Simulation summary

PBE predicts that the (010) Sn2Ge4Se3Te3 surface (Cm, no. 8) (d_slab = 18.8 Å) (remark: doubtful: it includes the strain energy of another functional's geometry) has a surface energy of 0.20 J/m2.
MACE-MPA-0 (machine-learned potential) predicts that the (11-20) surface of LaTiTaO6 (P312) (7.9 Å film) has a surface energy of 1.09 J/m2.
PBE predicts that the (11-20) Li2ZnSi3 surface (P3m1, no. 156) (d_slab = 8.1 Å) has a surface energy of 0.76 J/m2.
PBEsol gives the (100) WMoIn2As2 surface (C2/m, no. 12) (d_slab = 9.3 Å) a surface energy of 0.53 J/m2.
RPBE gives the (010) CoCuGaAs surface (Pmn2_1, no. 31) (d_slab = 17.3 Å) (remark: doubtful: it includes the strain energy of another functional's geometry) a surface energy of 1.45 J/m2.
PBE predicts that the (111) surface of δ′-LiAl3 (Pm-3m) (14.0 Å film) has a surface energy of 0.79 J/m2.
PBEsol gives the (11-20) In4GaP5 surface (R3m, no. 160) (d_slab = 4.1 Å) a surface energy of 0.56 J/m2.
MACE-MPA-0 (machine-learned potential) gives the (100) Ti2IrNiSi2 surface (Pmn2_1, no. 31) (d_slab = 3.7 Å) a surface energy of 2.19 J/m2.